Calculated properties

compound; symmetry; system; theory; volume [Å³/atom]
K2PtSe2; Immm; -; r2SCAN+rVV10; 26
CaZnAs4; I41/a; -; r2SCAN; 25
Cs2PbGeBr6; Fm-3m; -; r2SCAN+rVV10; 37
HfOCl2; Immm; -; r2SCAN+rVV10; 22
GaGeTe; P-3m1; -; r2SCAN+rVV10; 28
Na3PO4; I-42m; spin-restricted; r2SCAN; 13
tetradymite-type Hf2PTe2; -; -; optB86b-vdW; 24
chalcopyrite-type ZnSiP2; -; -; HSE06; 19